Calculated properties

WC run on AgPdSb4 (P4/mmm) finished: electronic density of states near the Fermi level (within about 0.4 eV) = 0.419 states/eV per atom
SCAN+rVV10 run on Ru2Mo5MnC4N4 (P-3m1), far configuration (remark: doubtful: it includes the strain energy of another functional's geometry) finished: E(pair) − E(isolated defects) = 0.179 eV
WC run on Ga6P4AsSb (P3m1) finished: computed E_gap (HOMO-LUMO) = 0.000 eV
vdW-DF3-opt2 run on Sc3ZnAl2 (P4/mmm), (110) surface, 7.0 Å film (remark: doubtful: the cells may differ in a second way, such as a distortion that only some of them made, so their differences needn't come from the stated change) finished: E_vac − EF = 4.1 eV
r²SCAN run on RhBa3 (100) (Cmcm), t_film = 10.6 Å finished: electronic density of states near the Fermi level (within about 0.2 eV) = 0.903 states/eV per atom
EV93 run on Al4PAsSb2 (P3m1), (11-20) surface, 8.3 Å film finished: E_vac − E_CBM = 3.4 eV
r²SCAN run on Mn4WNb (10-10) (P-3m1), t_film = 4.1 Å (remark: doubtful) finished: E_vac − EF = 4.3 eV
HSE06 run on Ni3V (100) (Pmmn), t_film = 4.0 Å (remark: doubtful: it includes the strain energy of another functional's geometry) finished: surface energy γ = 2.3 J m-2
SevenNet-l3i5 (machine-learned potential) run on IrMn2N (P-6m2), Co at the Mn position (CoMn), 1 in every 18 substituted finished: substitution energy = -0.1 eV
SCAN+rVV10 run on ZrIr6Al5 (Cmmm), (010) surface, 6.3 Å film finished: electronic density of states near the Fermi level (within about 0.2 eV) = 0.752 states/eV per atom
PET-OMat-S (machine-learned potential) run on Zn3S2Se (P-4m2), Te substituting for Se, 1 in 8 finished: substitution energy = 0.8 eV
r²SCAN run on CrSrF4 (I4/mcm), neutral Sr self-interstitial (Sr_i), 24 atoms per supercell finished: computed max. energy gap near EF = 0.565 eV, computed E_gap (HOMO-LUMO) = 0.565 eV
GGA-PBEsol run on L12 FeNi3, Rh at the Ni position (RhNi), 1 in every 24 substituted finished: electronic density of states near the Fermi level (within about 0.4 eV) = 0.886 states/eV per atom, spin polarisation near the Fermi level = -51.34 %, maximum local spin moment = 2.867 μB
HSE06 run on Au3K3As2 (R-3m) finished: elastic stiffness coefficient c44 = 10.20 GPa, ν (Hill average) = 0.332, polycrystalline longitudinal sound velocity = 2.370 km s⁻¹, transverse elastic wave velocity in the polycrystal = 1.188 km s⁻¹, Debye temperature (elastic) = 129.9 K
r²SCAN run on IrB (P4/nmm), (100) surface, 4.3 Å film finished: surface energy γ = 2.4 J m-2
GGA-PBEsol run on ordered In0.5Al1.5NP (11-20) (P3m1), t_film = 8.8 Å finished: E_vac − E_CBM = 4.3 eV
GGA-PBEsol run on WGaInO6 (100) (P-421m), t_film = 7.0 Å (remark: doubtful: the cells may differ in a second way, such as a distortion that only some of them made, so their differences needn't come from the stated change) finished: E_vac − E_CBM = 5.2 eV
PET-OMat-S (machine-learned potential) run on Sr2InSn (Fm-3m) finished: lowest q = 0 optical phonon frequency ν_opt (minus sign if imaginary) = 75.47 cm^-1
PET-MAD-S 1.6+D3(BJ) (machine-learned potential) run on In5NP4 (11-20) (R3m), t_film = 4.0 Å finished: surface energy γ = 0.6 J m-2
HSE06 run on potassium indium double tungstate (P-3m1), neutral interstitial He (He_i), 36 atoms per supercell finished: maximum host-atom displacement = 0.015 Å
r²SCAN run on Mn2GeI6 (P-31m), sheet, 1 layer (remark: not the ground state; doubtful: it includes the strain energy of another functional's geometry) finished: enthalpy of formation = -0.8 eV per atom
rVV10 run on Cd3ZnS4 (P-4m2), Hg substituting for Cd (site 2 of 2), 1 in 12 (remark: doubtful: it includes the strain energy of another functional's geometry) finished: substitution energy = 1.1 eV
r2SCAN+rVV10+SOC run on Ir4BaGe6 (001) (I-42m), t_film = 9.0 Å finished: computed band gap Eg = 0.0 eV
HSE06 run on MoNbTi (11-20) (P3m1), t_film = 4.5 Å (remark: doubtful: it includes the strain energy of another functional's geometry) finished: surface energy γ = 2.5 J m-2